1. Ta3V2C5 (C2/m), (100) slab, 8.9-Å-thick slab: DFT-r2SCAN surface formation energy 3.32 J/m^2
2. La2Si2O7 (P1), N_O defect (site 11 of 14), 1 out of 28: DFT-PBEsol (remark: doubtful: two programs disagree under PBEsol) max. atomic spin moment m_s 0.543 Bohr magnetons
3. ordered Ta0.75Nb0.25C (R-3m), N_C defect (site 4 of 5), 12.5% N substitution: DFT-r2SCAN lattice constant a 3.156 Å, cell length c 61.80 Å, average of the 6 shortest interatomic distances from the doping site 2.269 Å, relative variation of the volume per atom -0.355 %
4. Ni2Si (P4/nmm), (100) surface, 15.3 Å film: DFT-HSE06 density of states within about 0.2 eV of the Fermi energy 0.173 states/eV per atom
5. Ba2NiSi3 (P-62m), Sb_Si defect (site 1 of 2), 1 out of 18: DFT-PBEsol energy of substitution -0.15 eV
6. MnSb2Te4 (P-1): DFT-HSE06 (remark: not the ground state) theoretical largest energy gap near the Fermi level 0.753 eV, theoretical HOMO-LUMO energy gap ΔE_HL 0.753 eV, max. atomic spin moment m_s 4.407 Bohr magnetons
7. Na3Ce2C4O12F (P6_3/mmc): SevenNet-0 (machine-learned potential) ΔH_f -2.19 eV/atom
8. Cd2Pb3Sn3S8 (Pmm2): DFT-PBEsol ΔH_f -0.49 eV/atom
9. B2 CoAl (Pm-3m), Cu substituting for Co, 1 in 16: optB88-vdW density of states within about 0.4 eV of the Fermi energy 0.511 states/eV per atom
10. Cu2Au2In5Sn3 (Fmm2): HSE12s density of states within about 0.4 eV of the Fermi energy 0.295 states/eV per atom, E_mix (ref. Au4In5Sn3 and Cu4In5Sn3, both I-42m) 5.512 meV atom⁻¹
11. CeBr3 (P6_3/m), (0001) slab, 12.9-Å-thick slab: DFT-PBEsol E_vac − E_VBM 4.51 eV
12. FeNi6Ge (P4/mmm), Co_Fe defect, 1 out of 4: DFT-PBEsol energy of substitution 0.54 eV